Simulation summary

Q: What does LAK on r2SCAN geometries give for a Zn atom (bonded to 4 O; 3.88 Å from the defect) at an O vacancy (charge +2; the missing O was bonded to 1 In and 2 Ga; nearest metals In at 2.2 Å, Ga at 3.0 Å, Ga at 3.0 Å, Zn at 3.1 Å and Ga at 3.4 Å) in a-InGaZnO (In:Ga:Zn = 1:1:2) (remark: such values missed their lab check; a learned potential made the glass)?
A: The quadrupole coupling C_Q of ⁶⁷Zn is -25.2 MHz.

Q: What does HSE06 on r2SCAN geometries give for a Zn atom (bonded to 4 O at 1.95 to 1.99 Å) in non-crystalline In-Zn oxide of metal composition In:Zn = 1:2 (melt-quench model no. 1, without defects) (remark: such values missed their lab check; a learned potential made the glass)?
A: The quadrupole coupling C_Q of ⁶⁷Zn is 6.8 MHz.

Task: estimate the LAK on r2SCAN geometries result for a Zn atom (with a share of the trapped electrons; neighbours O at 1.91 and 1.93 Å; nearest metal In at 2.62 Å; 4.95 Å from the defect) at interstitial H (charge -1; as a hydroxyl; nearest metals In at 2.6 Å, Zn at 2.6 Å, Ga at 2.7 Å, Ga at 2.8 Å and In at 3.0 Å) in amorphous-phase InGaZnO4 (remark: such values missed their lab check; a learned potential made the glass; metals trap two of the electrons, and in HSE06 such forms are almost never as stable as charge +1; includes a lasting rearrangement of the glass).
Answer: quadrupole coupling C_Q of ⁶⁷Zn 41.6 MHz and field-gradient asymmetry η 0.15

Task: estimate the HSE06 on r2SCAN geometries result for a Zn atom (bonded to 4 O at 1.95 to 2.12 Å) in a-InGaZnO (In:Ga:Zn = 5:1:6) (melt-quench model no. 2, without defects) (remark: such values missed their lab check; a learned potential made the glass).
Answer: quadrupole coupling C_Q of ⁶⁷Zn 23.4 MHz

Q: What does r2SCAN meta-GGA give for a Zn atom (bonded to 4 O; 3.31 Å from the defect) at interstitial H (charge +1; as a hydroxyl; nearest metals Ga at 2.3 Å, Zn at 2.4 Å, Ga at 3.3 Å, Zn at 3.3 Å and Zn at 3.4 Å) in amorphous In-Ga-Zn oxide (In:Ga:Zn = 1:3:2) (remark: such values missed their lab check; a learned potential made the glass)?
A: The quadrupole coupling C_Q of ⁶⁷Zn is -38.6 MHz and the field-gradient asymmetry η is 0.66.

Q: What does LAK on r2SCAN geometries give for a Zn atom (bonded to 4 O; 2.46 Å from the defect) at interstitial H (charge +1; as a hydroxyl; nearest metals Zn at 2.5 Å, Zn at 2.5 Å, In at 2.7 Å, Zn at 2.7 Å and In at 3.0 Å) in a-InGaZnO (In:Ga:Zn = 2:1:3) (remark: such values missed their lab check; a learned potential made the glass)?
A: The quadrupole coupling C_Q of ⁶⁷Zn is 15.5 MHz.

Task: estimate the r2SCAN meta-GGA result for a Zn atom (neighbours O at 1.92, 1.98 and 2.08 Å; H at 1.75 Å; nearest metal Zn at 2.95 Å; 1.75 Å from the defect) at an O vacancy holding one H (charge -1; as H on metal; the missing O was bonded to 2 Ga and 2 Zn; nearest metals Ga at 1.1 Å, Ga at 1.7 Å, Zn at 2.5 Å, Ga at 3.2 Å and Zn at 3.4 Å) in amorphous Ga-Zn oxide (Ga:Zn = 2:1) (remark: such values missed their lab check; a learned potential made the glass; metals trap two of the electrons, and in HSE06 such forms are almost never as stable as charge +1; includes a lasting rearrangement of the glass).
Answer: quadrupole coupling C_Q of ⁶⁷Zn -20.7 MHz and field-gradient asymmetry η 0.81

Q: What does HSE06 on r2SCAN geometries give for a Zn atom (bonded to 4 O; 3.22 Å from the defect) at an O vacancy (charge 0; the missing O was bonded to 1 In and 3 Zn; nearest metals Zn at 1.7 Å, In at 1.9 Å, Zn at 2.1 Å, Zn at 2.4 Å and Zn at 3.2 Å) in non-crystalline In-Zn oxide of metal composition In:Zn = 1:3 (remark: such values missed their lab check; a learned potential made the glass; it may ionize in a larger cell)?
A: The quadrupole coupling C_Q of ⁶⁷Zn is -21.5 MHz.

Q: What does r2SCAN meta-GGA give for a Zn atom (bonded to 4 O at 1.94 to 2.04 Å) in amorphous Ga-Zn oxide (Ga:Zn = 1:2) (defect-free, quenched sample 1) (remark: such values missed their lab check; a learned potential made the glass)?
A: The quadrupole coupling C_Q of ⁶⁷Zn is 14.6 MHz and the field-gradient asymmetry η is 0.59.

Q: What does r2SCAN meta-GGA give for a Zn atom (bonded to 4 O; to 5 O without the defect; 2.06 Å from the defect) at an O vacancy (charge 0; the missing O was bonded to 4 Zn; nearest metals Zn at 1.7 Å, Zn at 1.9 Å, Zn at 2.1 Å, Zn at 2.8 Å and Zn at 2.9 Å) in amorphous In-Zn oxide (In:Zn = 1:5) (remark: such values missed their lab check; a learned potential made the glass; it may ionize in a larger cell)?
A: The quadrupole coupling C_Q of ⁶⁷Zn is -12.7 MHz and the field-gradient asymmetry η is 0.32.

Task: estimate the HSE06 on r2SCAN geometries result for a Zn atom (bonded to 4 O; to 5 O without the defect; 2.31 Å from the defect) at an O vacancy holding one H (charge -1; as H on metal; the missing O was bonded to 3 In and 1 Zn; nearest metals In at 2.2 Å, In at 2.2 Å, Zn at 2.3 Å, In at 2.3 Å and Ga at 3.2 Å) in a-InGaZnO (In:Ga:Zn = 4:2:3) (remark: such values missed their lab check; a learned potential made the glass; it may ionize in a larger cell; metals trap two of the electrons, and in HSE06 such forms are almost never as stable as charge +1).
Answer: quadrupole coupling C_Q of ⁶⁷Zn -23.2 MHz

Task: estimate the r2SCAN meta-GGA result for a Zn atom (bonded to 4 O at 1.91 to 2.03 Å) in a-InGaZnO (In:Ga:Zn = 1:1:4) (melt-quench model no. 2, without defects) (remark: such values missed their lab check; a learned potential made the glass).
Answer: quadrupole coupling C_Q of ⁶⁷Zn -21.4 MHz and field-gradient asymmetry η 0.21

Task: estimate the r2SCAN meta-GGA result for a Zn atom (bonded to 4 O; 2.06 Å from the defect) at an O vacancy (charge +2; the missing O was bonded to 1 Ga and 3 Zn; nearest metals Zn at 2.1 Å, Ga at 2.3 Å, Zn at 2.5 Å, Zn at 2.6 Å and Zn at 3.1 Å) in a-InGaZnO (In:Ga:Zn = 1:3:6) (remark: such values missed their lab check; a learned potential made the glass; includes a lasting rearrangement of the glass).
Answer: quadrupole coupling C_Q of ⁶⁷Zn 29.6 MHz and field-gradient asymmetry η 0.38